Calculated properties

At the DFT (r2SCAN) level, ZrMoGe (I4/mmm) shows a calculated density of 8.11 g/cm3, a ΔE vs. competing phases of 36 meV/atom, a cohesive energy of 5.68 eV per atom and a DOS(EF) of 0.55 per eV per atom. According to r2SCAN+U, Cr₃V₂O₁₀ (C2/m) has a largest atomic magnetic moment of 2.21 μ_B, a spontaneous magnetization of 0.64 T, a magnitude of the spin polarisation of the Fermi-level density of states of 100 % and an energy of the lowest non-ferromagnetic order relative to the ferromagnetic state of 27.3 meV per magnetic atom. At the DFT (r2SCAN) level, YZnSn (P3m1) shows a cell volume per atom of 22.9 Å^3/atom. At the r2SCAN+rVV10 level, K₂MnBr₆ (Fm3̄m) shows an E_form of -1.35 eV per atom. According to PBEsol+DMFT at 600 K, inverse spinel CuFe2O4 (Imma) (double counting: following, kelvin: 600) has a magnetic-ion PDOS normalized to the total DOS at the poorer DMFT gap edge (0 when the gap is absent or determined by a wide band) of 4 %. According to DFT (r2SCAN), K₂CdSn (P6₃/mmc) has a net spin moment of 0.00 Bohr magnetons per atom. According to r2SCAN+U, Li4CoFe3O8 (C2/m) has a calculated density of 4.37 g/cm3. According to DFT-PBE, K2CuF4 (Cmce) has a net spin moment of 0.14 Bohr magnetons per atom. At the DFT (r2SCAN) level, MnFeAl₂ (Pmmm) shows a calculated density of 5.16 g/cm3, a ΔE vs. competing phases of 22 meV/atom, a cohesive energy of 4.03 eV per atom and a DOS(EF) of 0.40 per eV per atom. At the DFT (r2SCAN) level, La₂Ni₁₅Rh₂ (R3̄m) shows an E_form of -0.14 eV per atom. According to DFT-PBE, NaCr₃Se₃S₂ (P2₁/m) has an E_form of -0.74 eV per atom. At the DFT (r2SCAN) level, Ca₂TiTaO₆ (P2₁/c) shows a calculated density of 5.71 g/cm3, a ΔE vs. competing phases of -3 meV/atom, a cohesive energy of 6.71 eV per atom and a DOS(EF) of 0.10 per eV per atom. At the DFT (r2SCAN) level, Fe₂TaIn (Fm3̄m) shows a shear modulus G of 89 GPa and a Young's modulus of 224 GPa. At the hybrid DFT (HSE06) level, CaMg₅As₄ (P3̄m1) shows a calculated direct band gap of 2.03 eV. According to r2SCAN+U, ZnAlCrO₄ (P4̄m2) has a largest atomic magnetic moment of 2.42 μ_B, a spontaneous magnetization of 0.00 T and an energy of the lowest non-ferromagnetic order relative to the ferromagnetic state of -28 meV per magnetic atom. According to DFT (r2SCAN), Sr₂IrO₄ (I4/mmm) has a net spin moment of 0.13 Bohr magnetons per atom. Experimentally, Sr2IrO4 (I41/acd) has a saturation moment per atom of 0.0071 μB (polycrystal, 5 K, weak ferromagnet, moment at 70 kOe, vibrating sample magnetometer). According to r2SCAN linear response, ThFeAsN (P4/nmm) has a width of the magnon spectrum calculated by linear response of 294 meV, a linear-response Curie–Weiss temperature ΘCW of -1080 K, a spin-wave speed c from linear-response exchange parameters of 103.9 km s⁻¹ and a mean-field T_N from linear-response exchange constants of 547 K. At the r2SCAN+D4 level, AgAuPS₃ (C2) shows a calculated density of 5.53 g/cm3 and a ΔE vs. competing phases of -3 meV/atom. According to DFT-PBE, Li2BaZnSbAs (C2/m) (no spin) has a cell volume per atom of 23.9 Å^3/atom. At the DFT (r2SCAN) level, Ce₂Rh₃Ge₅ (Ibam) (remark: the magnetic order is undecided) shows a net spin moment of 0.03 Bohr magnetons per atom. According to optB86b-vdW, CsPdBr₃ (Pm3̄m) has an energy required to release solid Br of 0.63 eV per Br atom. According to DFT (r2SCAN), Tl4MnS3 (P3m1) has a cell volume per atom of 29.6 Å^3/atom. According to r2SCAN+rVV10, Au3Cl3F4 (P-1) has an E_form of -0.80 eV per atom. At the r2SCAN+U level, Lu₄CoMnO₈ (P2/m) shows an E_form of -3.14 eV per atom.